Calculated properties

* Ti2MoNi (P4/mmm), (110) surface, 8.7 Å film: HSE computed E$_{g}$ 0.00 eV
* lithium uranium nitride Li$_{2}$UN$_{2}$ (No. 164): GGA-PBEsol unit-cell parameter a 3.448 angstrom, c-axis lattice parameter 5.480 angstrom